Calculated properties

In on Si's site in diamond cubic Si (space group Fd-3m) (charge 0, spin 1/2, about Cs symmetry, nucleus: Si with 4 Si at 2.35 to 2.36 Å, 3.71 Å from the atom with the most spin, mean of 2 alike) was studied in DD-PBE0 on HSE06 geometries (remark: the cell is far too small for this state; the isotropic part lacks core polarization), where its isotropic ²⁹Si hyperfine coupling a equals -4.58 MHz and its axial ²⁹Si hyperfine coupling b (A∥ = a + 2b) equals -3.74 MHz.
A surface Ti atom (bonded to 5 N, and to C of the adsorbate; level with the adsorbate-free surface's top heavy atom) beside intact adsorbed MeCHO on bare TiN(100) (coverage 0.86 per nm²) was studied in RPBE ΔSCF on r2SCAN+rVV10 geometries (remark: its lab check passed, but had no case like this; its calibration, in a metal, may not carry over), where its core-level Ti 2p3/2 binding energy (from the Fermi level, calibrated to one measured line) equals 454.92 eV.